According to r2SCAN+rVV10, a 2-atom Pt cluster on bare TiN(111), ending in Ti (lowest form found, unreacted with the surface) (remark: this method missed its lab check; the slab's magnetism may be an artefact) has a cluster binding energy per atom vs. separated adatoms on the surface (positive = bound) of 0.05 eV, an energy required to detach a single atom from the cluster onto the bare surface as an isolated adatom of 0.10 eV, an E_form per atom (vs. bulk metal) of -1.06 eV and an E_b = (E_slab + n E_atom − E_cluster/slab)/n of 7.17 eV.